{"compound": "rhombohedral GdBN2", "space_group": "R-3c, no. 167", "method": "r²SCAN", "hole mass (in the ab plane) [m_e]": 2.5, "hole mass (along c) [m_e]": 1.2}
{"compound": "hexagonal RbLaO2", "space_group": "P63/mmc, no. 194", "method": "r²SCAN", "hole mass (in the ab plane) [m_e]": 2.2, "hole mass (along c) [m_e]": 3.6}
{"compound": "Cs3NbBr7", "space_group": "Cm", "method": "r²SCAN+rVV10", "hole mass (at 16° from c) [m_e]": 10, "hole mass (at 16° from the normal to the bc plane) [m_e]": 22, "hole mass (along b) [m_e]": 33}
{"compound": "Bi2MnFeO6", "space_group": "P1", "method": "r²SCAN+U", "hole mass (at 2° from the normal to the ab plane) [m_e]": 0.68, "hole mass (at 21° from a) [m_e]": 6.2, "hole mass (at 21° from b) [m_e]": 9.9}